r2SCAN+rVV10 predicts that RbKFe$_{2}$Se$_{4}$ (C2) has a K quadrupolar coupling constant C$_{Q}$ (absolute value) of 0.864 MHz and a K NQR frequency ν$_{NQR}$ (highest line) of 0.445 MHz.